compound & symmetry & case & method & remark & result \\
\hline
a parallel bilayer of HfS2 in AbC BcA stacking & - & sites lettered from the bottom, anions in capitals & LDA & not checked against measurements & energy relative to AbC AbC stacking 36.44 meV per unit cell; interlayer spacing between the facing atomic planes 2.988 Å; interlayer shear mode of rigid layers 8.0 cm-1; interlayer breathing mode of rigid layers 30.6 cm-1 \\
amorphous Al2O3 with 7.2 OH per nm² & - & surface Al atom (bonded to 5 O, and to O of the adsorbate; 2.0 Å below the adsorbate-free surface's top heavy atom) beside intact adsorbed EtOH, coverage 0.90 per nm² & r2SCAN on r2SCAN+rVV10 geometries & one small patch, and a learned potential made the glass; the surface is metastable, as it has a lower form & Bader charge of Al (ground state) 2.52 e; Bader charge of Al (with the core hole, counting its charge) 2.97 e \\
gaseous Ir(hfac)(cod) & - & cod: 1,5-cyclooctadiene, hfac: hexafluoroacetylacetonato & PBE0-D3(BJ) & - & dipole moment 2.40 D; HOMO energy -6.27 eV; calculated HOMO-LUMO gap 3.55 eV; zero-point energy 661.4 kJ/mol; standard entropy at 298 K 609 J/(mol K); harmonic wavenumber of the strongest infrared band 1239 cm-1 \\
RhSi & P2_13 & unsupported nanowire of diameter 0.84 nm with its axis along [100], made, 20 atoms per unit cell, composition Rh10Si10, T = 300 K, transport along the wire axis & r2SCAN & not checked against measurements & ballistic conductance 2.51 G₀; ballistic conductance per cross-sectional area 0.355 ×10¹⁵ S/m²; ratio to the bulk's ballistic conductance per area 3.71; ratio to the bulk's conductivity (at the same constant relaxation time) 2.80 \\
gaseous CoCl2(OH2) & - & - & PBE0-D3(BJ) & - & shortest Co-Cl distance (centre to ligand) 2.130 Å; longest Co-Cl distance (centre to ligand) 2.148 Å; Co-O distance (centre to ligand) 2.068 Å; intrinsic atomic orbital charge on the central Co 1.22 e; Bader charge on the central Co 1.22 e \\
pristine W(110) & - & reaction Hf(MeCp)2Me(OMe) → C14H19HfO* + H* (by C-H scission; Hf(MeCp)2Me(OMe) = methoxo(methyl)bis(methylcyclopentadienyl)hafnium) at a full inhibitor layer of butylphosphonic acid (bound by BuPO3H2 → PC4H10O3* + ½ H2; 5.4 per nm²), less one molecule per cell,, supercell area 1.48 nm², p_gas = 10 Pa & transition-state theory on optB88-vdW//r2SCAN+rVV10 & not checked against measurements; from a constrained structure, not a true saddle; the final products' energy is unknown; the reference layer relaxed to a lower form; with estimated vibrations & log10 of the net rate per site in s⁻¹, ignoring competing reactions (150 °C) -47.6; log10 of the net rate per site in s⁻¹, ignoring competing reactions (250 °C) -39.3; log10 of the net rate per site in s⁻¹, ignoring competing reactions (350 °C) -33.7 \\
Cu & Fm-3m & Al_Cu–Ru_Cu defect pair, 108-site supercell, pair separation 2.52 Å, lattice-site separation 2.53 Å, 4 common host neighbors & RPBE on rescaled r2SCAN geometries & the same calculation in r2SCAN missed its lab check on indium's pairs in Cu and Ag & binding energy (positive if they attract) 0.291 eV \\
loss of the I ligand from Al(CH3CH(CH2)CH3)I* to form Al(CH3CH(CH2)CH3)* and I* on Al-terminated gamma-TiAl(110) & - & - & harmonic transition-state theory on r2SCAN+rVV10//rev-vdW-DF2 & the same calculation in rev-vdW-DF2 missed its lab check on barriers; the slab's lower magnetic state isn't used & log10 of the forward rate constant in s⁻¹ (200 °C) 11.8; log10 of the forward rate constant in s⁻¹ (300 °C) 11.9; log10 of the forward rate constant in s⁻¹ (400 °C) 12.0; log10 of the backward rate constant in s⁻¹ (300 °C, per site at unit coverages) 11.8 \\
MgO & - & vacancy–vacancy complex (V(O)–V(Mg)), charge -1, spin 1/2, about C4v symmetry, nucleus: O with 6 Mg at 2.09 to 2.14 Å, 2.09 Å from the atom with the most spin, mean of 4 alike & r2SCAN on HSE06 geometries & - & quadrupole coupling eQVzz/h of ¹⁷O -0.50 MHz; net spin on the atom (in its Voronoi cell) 0.026 electrons \\
amorphous HfO2 with 6.7 OH per nm² & - & reaction Hf(NMe2)4 → HfC8H24N4(H)* (in which the surface's O-H bond parts, with what it took from the surface in brackets; Hf(NMe2)4 = tetrakis(dimethylamido)hafnium) at a full inhibitor layer of (dimethylamino)trimethylsilane (bound by SiMe3(NMe2) + H* → SiC3H9* + C2H7N; 2.5 per nm²), 1.19 nm² cell & rev-vdW-DF2//r2SCAN+rVV10 & not checked against measurements; one patch of a glass that a learned potential made & transition-state energy (relative to the separated reactants) -0.31 eV; activation barrier (from the adsorbed state) 0.45 eV; shift of the transition-state energy by the inhibitor (inhibited less uninhibited surface, each at its best site) 1.56 eV \\
ordered Hf0.5Zr0.5O2 & Cmmm & sulfur substitutional on oxygen, site 4j, CN = 2 Hf + 1 Zr, ⟨d⟩ = 2.10 Å, each μ taken from the pure element & HSE06 & not checked against measurements & formation energy with Fermi level in mid gap 4.61 eV; most stable charge with Fermi level in mid gap 0.00 e; formation energy with Fermi level at valence band top (charge +4) -3.43 eV; formation energy with Fermi level at valence band top (charge 0) 4.61 eV \\
amorphous In-Ga-Zn oxide (In:Ga:Zn = 2:2:1) & - & O atom (bonded to 2 In and 1 Ga at 1.84 to 2.14 Å), defect-free, quenched sample 8 & HSE06 on r2SCAN geometries & such values missed their lab check; a learned potential made the glass & quadrupole coupling C_Q of ¹⁷O 5.38 MHz \\
vacancy-compensated antipolar Pbca-HfO2 (6.25 cation% Gd, 6.25 cation% Sc, 3.12% of O sites vacant) & - & fully relaxed, single Hf28Gd2Sc2O62 SQS & HSE06 on r2SCAN+rVV10 geometries & not checked against measurements; 4f levels left out & highest filled level relative to the polar Pca21 phase's (aligned at the anions) -0.11 eV; lowest empty level relative to the polar Pca21 phase's (aligned at the anions) 0.34 eV \\
loss of CO⁺ from gaseous Mo(CO)4(N2)⁺ to leave neutral Mo(CO)3(N2) & - & - & ωB97M-V//ωB97X-D3(BJ) & not checked against measurements; far from the other functionals & dissociation energy at 0 K 8.04 eV \\
gamma-Nb4N3 & I4/mmm & r2SCAN structure & r2SCAN+SOC & - & mean Fermi velocity 6.56 ×10⁵ m/s \\
LaAu2Si2 & I4/mmm & structure optimized with r2SCAN & HSE06 + Boltzmann transport with a constant mean free path & the same calculation in r2SCAN missed its lab check & ordinary weak-field Hall coefficient at 295 K (negative if electron-like) (field along a) 4.17 ×10⁻¹⁰ m³/C; ordinary weak-field Hall coefficient at 295 K (negative if electron-like) (field along c) 2.08 ×10⁻¹⁰ m³/C; ordinary weak-field Hall coefficient at 295 K (negative if electron-like) (averaged over directions) 3.47 ×10⁻¹⁰ m³/C \\
reaction B2* → 2 B* on Si-terminated CoSi2(111) & - & - & r2SCAN+rVV10//rev-vdW-DF2 & the same calculation in rev-vdW-DF2 missed its lab check; the saddle has no imaginary mode on a rigid slab; the barrier may be too low, as DFT didn't follow the whole path & activation barrier from the adsorbed reactant 1.95 eV \\
surface reaction CH3OH_ads → CH2OH_ads + H_ads on Rh(111) with 6.0 × 10¹⁴ cm⁻² of preadsorbed Cl & - & slab area 1.01 × 10⁻¹⁴ cm² per cell & harmonic transition-state theory on RPBE//rev-vdW-DF2 & any barrier to entering the layer is left out & log10 of the reaction probability per collision from the gas (300 °C, if the layer doesn't block it) -12.6 \\
OH⁻ attack on the germanium model cluster Ge(GeH3)(OH)2-H in water with cleavage of the Ge–H bond & - & 3 extra explicit H2O, [etchant] = 1 M, associative alternative to the lowest pathway found & ωB97M-V/SMD//B3LYP-D4 & this method missed its lab check; ωB97M-V's barriers for Ge and SiGe are far above those from measured etch rates & Gibbs energy barrier at 25 °C (largest rise from the reactants or any minimum reached first) 103.7 kJ/mol \\
α-cristobalite SiO2(101) with 4.9 single silanols per nm² & - & band of the symmetric C-H stretch of CH3 bonded to O (3 modes per cell) at the reacting site after the step O-H* + Hf(OMe)4 → O-Hf(OMe)3* + MeOH, 1.6 nm² cell & r2SCAN+rVV10 & such values missed their lab check in r2SCAN+rVV10; the product may have lower forms & harmonic wavenumber of the band's lowest mode 2981 cm-1; harmonic wavenumber of the band's highest mode 2986 cm-1 \\
Ge(001)-(2×1):H surface, apart from the reacting sites & - & reaction SiHCl3(g) → SiHCl2* + Cl* (dissociative adsorption) at the two atoms of one dimer (bare Ge and bare Ge), slab model with a 2.56 nm² lateral cell & r2SCAN+rVV10 & - & length of the new Si-Ge bond in the product 2.37 Å; length of the new Cl-Ge bond in the product 2.19 Å \\
an isolated pair of neutral Ni and Se atoms & - & lowest electronic state found, spin-unrestricted & scalar-relativistic r2SCAN & - & net number of unpaired spins (2 Å apart) 2 \\
polar Pca2₁ phase of Hf0.5Zr0.5O2 with 3.12 cat.% La and 3.12 cat.% Ta & - & unstressed, one Hf15Zr15LaTaO64 special quasi-random structure, single-domain, long axis labelled 1, positive 3 along the polarization relative to the fluorite parent phase & LDA & not checked against measurements & elastic constant C11 398 GPa; elastic constant C22 400 GPa; elastic constant C33 372 GPa; elastic constant C23 137 GPa; elastic constant C13 127 GPa; elastic constant C12 165 GPa \\
aqueous-phase deprotonation step [Pb(OH)2(H2O)2] → [Pb(OH)3]⁻ + H2O + H⁺ & - & - & DLPNO-CCSD(T)/CBS//B3LYP-D4 plus ωB97M-V/SMD solvation with no outer waters and a literature proton hydration energy & the same calculation in ωB97M-V/SMD missed its lab check; the method's mean absolute error on like measurements is 4.4 log units & pKa at 25 °C 12.8 \\